First-principles data

crystal  system  theory  remark  result
SiO2/4H-SiC stack with (0001) and (000-1) interfaces  C vacancy (charge -2; 3.8 Å into the 4H-SiC from the interface at the Si face (0001) of 4H-SiC; nearest its centre are Si at 1.2 Å, Si at 1.9 Å and Si at 1.9 Å) in a stack  PBEsol on HSE06 geometries  atoms' shifts narrowly missed their lab check; one small model of the interface  initial-state C 1s binding-energy shift caused by the defect (mean over 2 atoms 3.1 Å from the defect's centre, the higher in value of 2 sorts there) -0.66 eV; initial-state C 1s binding-energy shift caused by the defect (mean over 3 atoms 3.2 Å from the defect's centre) -0.94 eV; initial-state C 1s binding-energy shift caused by the defect (one atom 3.3 Å from the defect's centre, the lower in value of 2 sorts there) -1.02 eV; initial-state C 1s binding-energy shift caused by the defect (one atom 3.3 Å from the defect's centre, the higher in value of 2 sorts there) -0.96 eV; initial-state Si 2p binding-energy shift caused by the defect (one atom 3.5 Å from the defect's centre) -0.65 eV
metal-insulator-metal stack (monoclinic HfO2(001), Ti3AlC(001) electrodes)  Si on Ti's site (in the electrode's outer plane; nearest its centre are Si at 0.0 Å, C at 2.0 Å and Ti at 2.7 Å) in a stack  PBEsol on r2SCAN geometries  atoms' shifts narrowly missed their lab check; one small model of the interface; atoms move off their sites; the stack's own moments are left out  initial-state C 1s binding-energy shift caused by the defect (one atom 2.0 Å from the defect's centre) 0.33 eV; initial-state Ti 2p binding-energy shift caused by the defect (one atom 2.7 Å from the defect's centre) -0.05 eV; initial-state Al 2p binding-energy shift caused by the defect (one atom 2.7 Å from the defect's centre, the lower in value of 2 sorts there) 0.07 eV; initial-state Al 2p binding-energy shift caused by the defect (one atom 2.7 Å from the defect's centre, the higher in value of 2 sorts there) 0.40 eV; initial-state Ti 2p binding-energy shift caused by the defect (one atom 2.8 Å from the defect's centre) -0.09 eV; initial-state Al 2p binding-energy shift caused by the defect (one atom 2.8 Å from the defect's centre) 0.50 eV